Simulation summary

beta-zirconium nitride chloride; r2SCAN+D4; calculated Kane energy EP of the lowest direct interband transition: 0.03 eV